Task: estimate the ωB97X-D3(BJ) result for a gas-phase ligand-exchange intermediate (reactants IrH3F3 + SiH4, products IrH4F2 + SiH3F) (quartet, reactive bonds: old Ir-F and new Si-F only) (remark: a species has a lower, rearranged form; a species is a high-lying quartet, not what would really form).
Answer: entropy difference ΔS vs. free reactants (298 K, 1 bar) -74.9 J/(mol K)

Task: estimate the ωB97X-D3(BJ) result for the product complex of the gas-phase ligand exchange Ni(CH2CHCH2)Cp + SiCl(CH3)3 → NiCpCl + Si(CH2CHCH2)(CH3)3 (singlet).
Answer: entropy difference ΔS vs. free reactants (298 K, 1 bar) -177.0 J/(mol K) and Hirshfeld group charge Q of the atoms originating from the first reactant 0.21 e

Task: estimate the ωB97X-D3(BJ) result for the PtCl2(CO)2···SiHCl reactant complex on the gas-phase insertion pathway to Pt(SiHCl2)Cl(CO)2 (spin-zero state).
Answer: entropy difference ΔS vs. free reactants (298 K, 1 bar) -160.5 J/(mol K) and Hirshfeld group charge Q of the atoms originating from the first reactant 0.26 e

Q: What does ωB97X-D3(BJ) give for the product complex of the gas-phase ligand exchange ZnCl2 + Al(N(CH3)2)3 → Zn(N(CH3)2)Cl + Al(N(CH3)2)2Cl (spin-zero state)?
A: The entropy difference ΔS vs. free reactants (298 K, 1 bar) is -169.9 J/(mol K), the length of the additional Zn-N bond between the two reactants is 2.02 Å, the Mayer bond order (MBO) of the additional Zn–N bond linking the reactants is 0.57 and the Hirshfeld group charge Q of the atoms originating from the first reactant is -0.09 e.

Q: What does ωB97X-D3(BJ) give for the reactant complex of the gas-phase oxidative addition RuH2(PF3)3 + SiH2Cl2 → RuH2(SiH2Cl)Cl(PF3)3 (singlet)?
A: The entropy difference ΔS vs. free reactants (298 K, 1 bar) is -187.5 J/(mol K), the length of the additional Ru-H bond between the two reactants is 1.66 Å, the Mayer bond order (MBO) of the additional Ru–H bond linking the reactants is 0.50, the length of the additional H-Si bond between the two reactants is 2.19 Å, the Mayer bond order (MBO) of the additional H–Si bond linking the reactants is 0.17 and the Hirshfeld group charge Q of the atoms originating from the first reactant is 0.17 e.

Q: What does ωB97X-D3(BJ) give for the initial complex of NbH2F3 with BH3 on the gas-phase ligand-exchange pathway to NbH3F2 + BH2F (spin-zero state)?
A: The entropy difference ΔS vs. free reactants (298 K, 1 bar) is -158.4 J/(mol K), the length of the additional Nb-B bond between the two reactants is 2.23 Å, the Mayer bond order (MBO) of the additional Nb–B bond linking the reactants is 0.65, the length of the additional Nb-H bond between the two reactants is 2.02 Å, the Mayer bond order (MBO) of the additional Nb–H bond linking the reactants is 0.27 and the length of the additional H-B bond between the two reactants is 1.26 Å.

Task: estimate the ωB97X-D3(BJ) result for the reactant complex (RC) of the oxidative addition RhCl(CO)(g) + PH3(g) → RhH(PH2)Cl(CO)(g) (triplet state).
Answer: entropy difference ΔS vs. free reactants (298 K, 1 bar) -120.6 J/(mol K), Hirshfeld group charge Q of the atoms originating from the first reactant -0.19 e and Nα − Nβ on the first reactant fragment 1.86

Task: estimate the ωB97X-D3(BJ) result for the pre-reactive complex in the gas-phase reaction of AlH(CH3)2 with CH3C(O)OH forming Al(CH3C(O)O)(CH3)2 and H2 (spin-zero state).
Answer: entropy difference ΔS vs. free reactants (298 K, 1 bar) -176.1 J/(mol K) and Hirshfeld group charge Q of the atoms originating from the first reactant -0.17 e

Q: What does ωB97X-D3(BJ) give for the initial complex of PtCl2(CO)2 with Al(C2H5)3 on the gas-phase ligand-exchange pathway to Pt(C2H5)Cl(CO)2 + Al(C2H5)2Cl (spin-zero state)?
A: The entropy difference ΔS vs. free reactants (298 K, 1 bar) is -183.3 J/(mol K) and the Hirshfeld group charge Q of the atoms originating from the first reactant is 0.34 e.

Task: estimate the ωB97X-D3(BJ) result for the initial complex of Sn(C2H5)Cl3 with Zn(C2H5)2 on the gas-phase ligand-exchange pathway to Sn(C2H5)2Cl2 + Zn(C2H5)Cl (spin-zero state).
Answer: entropy difference ΔS vs. free reactants (298 K, 1 bar) -187.3 J/(mol K) and Hirshfeld group charge Q of the atoms originating from the first reactant 0.11 e

Q: What does ωB97X-D3(BJ) give for the reactant complex of the gas-phase abstraction TaH3Cp2 + NH2 → TaH2Cp2 + NH3 (doublet)?
A: The entropy difference ΔS vs. free reactants (298 K, 1 bar) is -114.0 J/(mol K), the Hirshfeld group charge Q of the atoms originating from the first reactant is 0.01 e and the Nα − Nβ on the first reactant fragment is 0.02.

Task: estimate the ωB97X-D3(BJ) result for the reactant complex of the gas-phase silylation ScCp2Cl + Si2H6 → Sc(SiH3)Cp2 + SiH3Cl (spin-zero state).
Answer: entropy difference ΔS vs. free reactants (298 K, 1 bar) -175.4 J/(mol K), length of the additional Sc-H bond between the two reactants 2.12 Å, Mayer bond order (MBO) of the additional Sc–H bond linking the reactants 0.20 and Hirshfeld group charge Q of the atoms originating from the first reactant -0.02 e